First-principles data

Crystal	Space group	System	Method	Average DOS within approximately ±0.4 eV of the Fermi level [states/eV per atom]
cubic MgNbIrNi	F-43m, #216	ruthenium dopant on an iridium site, 1 in 8	HSE	0.624